Calculated properties

| compound | case | method | remark | result |
|---|---|---|---|---|
| InGaZnO<sub>4</sub> (amorphous, low density, 4.75 g/cm³) | O atom (bonded to 3 In and 1 Zn; 3.39 Å from the defect) at interstitial H (charge -1; as a hydroxyl; nearest metals Zn at 2.4 Å, In at 2.7 Å, In at 2.8 Å, Zn at 2.9 Å and In at 2.9 Å) | LAK on r²SCAN geometries | such values missed their lab check; a learned potential made the glass; metals trap two of the electrons, and in HSE06 such forms are almost never as stable as charge +1; includes a lasting rearrangement of the glass | C_Q (e²qQ/h) of ¹⁷O -2.45 MHz |
| gaseous BMe2 | name: dimethylboron | CCSD(T)//ωB97X-D3(BJ) | - | adiabatic ionization potential 6.07 eV |
| free pair of neutral tungsten atoms | collision treated classically, repulsive wall only, lowest state found, as a function of relative translational energy | scalar-relativistic LDA | not checked against measurements | transport cross-section σ<sub>tr</sub> at E = 100 eV 4.86 Å²; transport cross-section σ<sub>tr</sub> at E = 300 eV 3.41 Å²; transport cross-section σ<sub>tr</sub> at E = 1000 eV 2.11 Å²; transport cross-section σ<sub>tr</sub> at E = 3000 eV 1.26 Å² |
| AlN, layered hexagonal, buckling suppressed by constraint, cation-site dopants Be (16.7%) and Hf (16.7%) | σ = 0, single SQS configuration, Al<sub>32</sub>Be<sub>8</sub>Hf<sub>8</sub>N<sub>48</sub> | DFT (LDA) | not checked against measurements | relative energy with respect to the wurtzite phase 131.1 meV per formula unit |